Computed values

- bare α-Al2O3(0001), surface Al atom (bonded to 5 O; 1.6 Å below the adsorbate-free surface's top heavy atom; one of 2 alike) beside intact adsorbed MoOCl4, coverage 0.73 per nm²: r2SCAN ΔSCF on r2SCAN+rVV10 geometries (remark: its lab check passed, but had no case like this; partly dissociated, with a bond stretched by over 18%; a bond of the surface opens) binding energy offset of the aluminum 2p3/2 photoemission peak from the substrate's own peak -0.02 eV, Al 2p3/2 initial-state shift vs. the substrate line -0.09 eV, Al 2p3/2 XPS shift due to final-state effects, measured from the substrate's own peak 0.07 eV